First-principles data

## SnMgY (I4/mmm)
r2SCAN results
density: 5.02 g/cm³
energy above competing phases: -66 meV/atom
cohesive energy: 3.71 eV/atom
states at Fermi level: 0.33 per eV per atom

## AcICl3 (P-1)
r2SCAN+rVV10 results
density: 5.00 g/cm³
energy above competing phases: 61 meV/atom
cohesive energy: 4.15 eV/atom